DFT results

With DD-RSH-CAM, we obtain for the Zn_Ti defect in tetragonal perovskite barium titanate (remark: the perfect host is probably unstable at 0 K; this charge state isn't settled) a distance between Zn and its nearest neighbor O in the 0 charge state of 2.04 angstrom and an off-center distance of the Zn dopant, charge state 0 of 0.34 angstrom.

With DD-RSH-CAM, we obtain for Zn on Mg's site in MgAl2O4 spinel (Fd-3m) (remark: this charge state isn't settled) a distance between Zn and its nearest neighbor O in the +2 charge state of 1.82 angstrom, an off-center distance of the Zn dopant, charge state +2 of 0.48 angstrom, a distance between Zn and its nearest neighbor O in the +1 charge state of 1.88 angstrom, an off-center distance of the Zn dopant, charge state +1 of 0.27 angstrom, a distance between Zn and its nearest neighbor O in the 0 charge state of 1.96 angstrom and an off-center distance of the Zn dopant, charge state 0 of 0.00 angstrom.